Simulation summary

v2-sregTM run on Cu2TiSnO6 [Pmm2] (remark: not the ground state) finished: net moment = 0.20 μB/atom
HSE03 run on BaTeSe₂ [No. 99], +2% biaxial strain in the (001) plane, other dimensions held finished: mean Fermi velocity = 4.271 10⁵ m/s
PBEsol run on Al₆GaBN₈ [No. 115], -1% biaxial strain in the (001) plane finished: computed smallest direct gap = 3.092 eV
r²SCAN run on Sn₂CdPbSe₄ [No. 47] finished: lattice constant a = 4.197 Å, lattice constant b = 6.024 Å, lattice constant c = 8.450 Å, density = 6.785 g/cm³, mean distance to the nearest neighbour = 2.928 Å, mean distance from Se to its 6 nearest neighbours = 2.990 Å